First-principles data

(001) NbSeI surface [F-43m, No. 216], 10.7 Å thick film by PET-MAD-S 1.6 (machine-learned potential) => surface energy σ 0.17 J/m²
(010) Ca2LaTaO6 surface [C2/m, No. 12], 11.7 Å thick film by HSE => surface energy σ 0.92 J/m²
CaIrPtSi2 [P4/nmm], (100) surface, 4.1 Å film by r2SCAN+SOC => surface energy σ 1.55 J/m²
(010) Rb2CdZn2S4 surface [C2/m, No. 12], 7.7 Å thick film by LDA (remark: doubtful: it includes the strain energy of another functional's geometry) => surface energy σ 0.65 J/m²
(100) CdHgOSe surface [Pca2_1, No. 29], 13.4 Å thick film by r²SCAN => surface energy σ 0.38 J/m²
(110) LaAgZn2 surface [Fm-3m, No. 225], 4.8 Å thick film by HSE (remark: doubtful: it includes the strain energy of another functional's geometry) => surface energy σ 0.81 J/m²
(001) Fe2CoPt3 surface [P2/m, No. 10], 13.0 Å thick film by EAM (force field) => surface energy σ 2.45 J/m²
(010) SrRh2B2 surface [Fddd, No. 70], 9.3 Å thick film by vdW-DF3-opt1 (remark: doubtful: it includes the strain energy of another functional's geometry) => surface energy σ 1.78 J/m²
VTi3C3N [R3m], (11-20) surface, 6.0 Å film by PET-OMAD-S (machine-learned potential) => surface energy σ 3.54 J/m²
(010) PtNi2 surface [Cmcm, No. 63], 11.0 Å thick film by r²SCAN => surface energy σ 2.09 J/m²
(110) W2IrPt surface [P4/mmm, No. 123], 7.7 Å thick film by PET-OMat-S (machine-learned potential) => surface energy σ 2.93 J/m²
Cs2FeF6 [P-3m1], (11-20) surface, 6.1 Å film by r²SCAN => surface energy σ 0.24 J/m²
(010) Ta2Se3 surface [P2_1/m, No. 11], 6.7 Å thick film by PET-OMat-S (machine-learned potential) => surface energy σ 0.73 J/m²
(110) Y5Pd4Ga surface [P4/mmm, No. 123], 9.8 Å thick film by HSE (remark: doubtful: it includes the strain energy of another functional's geometry) => surface energy σ 1.09 J/m²
YB6 (yttrium hexaboride) [Pm-3m, No. 221], (110) surface plane, 8.6 Å thick film by LDA (remark: doubtful: it includes the strain energy of another functional's geometry) => surface energy σ 3.14 J/m²
Cs2AgFeCl6 (cesium silver iron chloride) [Fm-3m, No. 225], (110) surface plane, 7.1 Å thick film by AM05 (remark: not the ground state; doubtful: it includes the strain energy of another functional's geometry) => surface energy σ 0.18 J/m²